Simulation summary

C₁₂H₁₂Cl₄Cu₂N₆ (111̄) surface (C2/c), terminated by H (out of 3 H), with 2 H (out of 3 H) and 2 H beneath
functional: r²SCAN+rVV10
moment within spheres of topmost atoms (Cu): 0.59 μB

Heusler MnNi₂Sb (100) surface, terminated by half a plane of Ni, with MnSb beneath
functional: DFT-r2SCAN
moment within spheres of topmost atoms (Mn): 3.82 μB

cobalt tin fluoride (CoSnF₆) (R3̄), (101̄4) facet, terminated by half a plane of F, with half a plane of F and CoSnF₂ beneath
functional: r²SCAN+U
moment within spheres of topmost atoms (Co): 2.56 μB

C₂₈H₂₂CuN₈O₆ (010) surface (P1̄), H-terminated, with O (out of CHO), H, half a plane of H, H, 2 N, C, CH (out of CHO) and O beneath
functional: r²SCAN+rVV10
moment within spheres of topmost atoms (Cu): 0.64 μB

tetragonal WNiSr₂O₆ (001) surface, terminated by half a plane of Sr₂O₂, with NiWO₄ beneath
functional: r²SCAN+U
moment within spheres of topmost atoms (Ni): 1.64 μB

B19 PdTi (100) surface (Pmma), PdTi-terminated, with PdTi beneath
functional: DFT-r2SCAN
moment within spheres of topmost atoms (Ti): 1.01 μB

gadolinium scandium sulfide (GdScS₃) (Pnma), (121) facet, S-terminated, with 2 S, S and S beneath
functional: DFT-r2SCAN
moment within spheres of topmost atoms (Gd): 6.97 μB

EuCu2Sn2 (C2/m), (100) surface, ending in half a plane of Eu over Sn
functional: DFT-r2SCAN
moment within spheres of topmost atoms (Eu): 6.86 μB

CoSn-type SnFe (0001) surface, terminated by half a plane of Sn, with Fe₃Sn beneath
functional: DFT-r2SCAN
moment within spheres of topmost atoms (Fe): 2.74 μB

strontium yttrium rhodium oxide (Sr₂YRhO₆) (P2₁/c), (101̄) facet, O-terminated, with O and O beneath
functional: DFT-r2SCAN
moment within spheres of topmost atoms (Rh): 0.83 μB

monoclinic Cr₃Se₄ (100) surface, Cr-terminated, with Se beneath
functional: DFT-r2SCAN
moment within spheres of topmost atoms (Cr): 3.08 μB

magnesium manganese sulfide (Mg₆MnS₈) (Fm3̄m), (110) facet, terminated by half a plane of S, with half a plane of Mg, half a plane of S and Mg₂MnS₄ beneath
functional: DFT-r2SCAN
moment within spheres of topmost atoms (Mn): 3.04 μB